HSE06 gives BaNbRhAs2 [I-4m2] a calculated electronic band gap of 0.00 eV.
HSE06 gives Ga2GeO5 [Pnnm] a calculated electronic band gap of 4.48 eV.
HSE06 predicts that TaP2O7 [Pa-3] has a calculated electronic band gap of 1.52 eV.
HSE06 gives K2Ag2PuTe4 [C2/m] (remark: HSE06 closes the semilocal gap, though in our runs on magnetic salts it nearly always widened so narrow a gap, so its electrons may have settled in another state) a calculated electronic band gap of 0.00 eV.
HSE06 gives Rb3La3PuO8 [R-3m] a calculated electronic band gap of 3.12 eV.
r2SCAN predicts that WRu5Si4 [P4/mmm] has a calculated electronic band gap of 0.00 eV.
HSE06 predicts that Ag8Sb5As3S16 [P1] has a calculated electronic band gap of 1.85 eV.
HSE06 predicts that K2Hf2O5 [Pnna] has a calculated electronic band gap of 6.14 eV.
HSE06 gives CuScSe2 [P2_1/c] a calculated electronic band gap of 1.55 eV.
HSE06 gives CaAg2V4O12 [P4/nbm] a calculated electronic band gap of 3.12 eV.
HSE06 predicts that Li2Eu5O8 [C2/m] has a calculated electronic band gap of 0.54 eV.
r²SCAN+U gives La2ZnMnO6 [R-3] a calculated electronic band gap of 2.48 eV.